## orthorhombic Sn13Y5 (Immm, #71)
r2SCAN results
states at the Fermi level per eV per atom of its element (Y 4d): 0.45
states at the Fermi level per eV per atom of its element (Sn 5s): 0.045
states at the Fermi level per eV per atom of its element (Sn 5p): 0.28

## V2Pd6Cu (Fmmm)
r2SCAN results
states at the Fermi level per eV per atom of its element (V 3d): 1.30
states at the Fermi level per eV per atom of its element (Pd 4d): 0.31
states at the Fermi level per eV per atom of its element (Cu 3d): 0.17

## TaSe2 (P63mc)
r2SCAN+rVV10 results
states at the Fermi level per eV per atom of its element (Ta 5d): 1.19
states at the Fermi level per eV per atom of its element (Se 4p): 0.20

## ZrAsTe (Immm)
r2SCAN results
states at the Fermi level per eV per atom of its element (Zr 4d): 0.14
states at the Fermi level per eV per atom of its element (As 4s): 0.001
states at the Fermi level per eV per atom of its element (As 4p): 0.096
states at the Fermi level per eV per atom of its element (Te 5s): 0.001
states at the Fermi level per eV per atom of its element (Te 5p): 0.12

## tetragonal InZnNi6 (P4/mmm, #123)
r2SCAN results
states at the Fermi level per eV per atom of its element (Ni 3d): 0.66
states at the Fermi level per eV per atom of its element (Zn 3d): 0.023
states at the Fermi level per eV per atom of its element (In 5s): 0.18
states at the Fermi level per eV per atom of its element (In 5p): 0.16

## tetragonal Au5AgMg2 (I4/mmm, #139)
r2SCAN results
states at the Fermi level per eV per atom of its element (Ag 4d): 0.048
states at the Fermi level per eV per atom of its element (Au 5d): 0.082

## LaTh3As4 (Cmmm)
r2SCAN+rVV10 results
states at the Fermi level per eV per atom of its element (La 5d): 0.55
states at the Fermi level per eV per atom of its element (La 4f): 0.11
states at the Fermi level per eV per atom of its element (Th 6d): 0.63
states at the Fermi level per eV per atom of its element (Th 5f): 0.34
states at the Fermi level per eV per atom of its element (As 4s): 0.003
states at the Fermi level per eV per atom of its element (As 4p): 0.084

## triclinic VNb2Se6 (P-1, #2)
r2SCAN+rVV10 results
states at the Fermi level per eV per atom of its element (Nb 4d): 0.25
states at the Fermi level per eV per atom of its element (V 3d): 1.00
states at the Fermi level per eV per atom of its element (Se 4p): 0.11

## orthorhombic Sc4SnCBi (Cmcm, #63)
r2SCAN results
states at the Fermi level per eV per atom of its element (Sc 3d): 1.14
states at the Fermi level per eV per atom of its element (Sn 5s): 0.008
states at the Fermi level per eV per atom of its element (Sn 5p): 0.087
states at the Fermi level per eV per atom of its element (C 2p): 0.036
states at the Fermi level per eV per atom of its element (Bi 6s): 0.006
states at the Fermi level per eV per atom of its element (Bi 6p): 0.048

## IrPt3 (R-3m)
r2SCAN results
states at the Fermi level per eV per atom of its element (Ir 5d): 1.58
states at the Fermi level per eV per atom of its element (Pt 5d): 1.40

## hexagonal AlCuTi4C2 (P-6m2, #187)
r2SCAN results
states at the Fermi level per eV per atom of its element (Ti 3d): 0.77
states at the Fermi level per eV per atom of its element (Cu 3d): 0.14
states at the Fermi level per eV per atom of its element (Al 3p): 0.16
states at the Fermi level per eV per atom of its element (C 2p): 0.063

## tetragonal Rh2NiLu3 (P4/mmm, #123)
r2SCAN results
states at the Fermi level per eV per atom of its element (Lu 5d): 0.34
states at the Fermi level per eV per atom of its element (Lu 4f): 0.002
states at the Fermi level per eV per atom of its element (Ni 3d): 0.46
states at the Fermi level per eV per atom of its element (Rh 4d): 0.31

## orthorhombic AgPdY (Cmcm, #63)
r2SCAN results
states at the Fermi level per eV per atom of its element (Y 4d): 0.76
states at the Fermi level per eV per atom of its element (Pd 4d): 0.10
states at the Fermi level per eV per atom of its element (Ag 4d): 0.071

## tetragonal AlLa8 (I4/mmm, #139)
r2SCAN results
states at the Fermi level per eV per atom of its element (La 5d): 1.11
states at the Fermi level per eV per atom of its element (La 4f): 0.14
states at the Fermi level per eV per atom of its element (Al 3p): 0.44

## tetragonal IrCoZr4 (I422, #97)
r2SCAN results
states at the Fermi level per eV per atom of its element (Zr 4d): 0.97
states at the Fermi level per eV per atom of its element (Co 3d): 0.59
states at the Fermi level per eV per atom of its element (Ir 5d): 0.35

## tetragonal Au2ThSi2 (I4/mmm, #139)
r2SCAN results
states at the Fermi level per eV per atom of its element (Th 6d): 0.36
states at the Fermi level per eV per atom of its element (Th 5f): 0.38
states at the Fermi level per eV per atom of its element (Au 5d): 0.065
states at the Fermi level per eV per atom of its element (Si 3p): 0.17

## orthorhombic Ir5Ta3 (Cmmm, #65)
r2SCAN results
states at the Fermi level per eV per atom of its element (Ta 5d): 0.67
states at the Fermi level per eV per atom of its element (Ir 5d): 0.40

## GdRh2Si2 (I4/mmm)
r2SCAN results
states at the Fermi level per eV per atom of its element (Gd 5d): 0.35
states at the Fermi level per eV per atom of its element (Gd 4f): 0.020
states at the Fermi level per eV per atom of its element (Rh 4d): 0.24
states at the Fermi level per eV per atom of its element (Si 3p): 0.13

## monoclinic U2LiNa3Se6 (C2/m, #12)
r2SCAN+rVV10 results
states at the Fermi level per eV per atom of its element (U 6d): 0.059
states at the Fermi level per eV per atom of its element (U 5f): 0.91
states at the Fermi level per eV per atom of its element (Se 4p): 0.044

## CaCo2Si2 (I4/mmm)
r2SCAN results
states at the Fermi level per eV per atom of its element (Ca 3d): 0.22
states at the Fermi level per eV per atom of its element (Co 3d): 0.40
states at the Fermi level per eV per atom of its element (Si 3p): 0.19

## MnPt5 (P4/mmm)
r2SCAN results
states at the Fermi level per eV per atom of its element (Mn 3d): 0.24
states at the Fermi level per eV per atom of its element (Pt 5d): 1.23

## hexagonal Rh3DyB2 (P6/mmm, #191)
r2SCAN results
states at the Fermi level per eV per atom of its element (Dy 5d): 0.29
states at the Fermi level per eV per atom of its element (Rh 4d): 0.39
states at the Fermi level per eV per atom of its element (B 2p): 0.22

## orthorhombic Zn6Cu5Rh (Cmmm, #65)
r2SCAN results
states at the Fermi level per eV per atom of its element (Rh 4d): 0.68
states at the Fermi level per eV per atom of its element (Cu 3d): 0.093
states at the Fermi level per eV per atom of its element (Zn 3d): 0.008

## tetragonal BiAu5Cu (P4/mmm, #123)
r2SCAN results
states at the Fermi level per eV per atom of its element (Cu 3d): 0.11
states at the Fermi level per eV per atom of its element (Au 5d): 0.11
states at the Fermi level per eV per atom of its element (Bi 6s): 0.031
states at the Fermi level per eV per atom of its element (Bi 6p): 0.76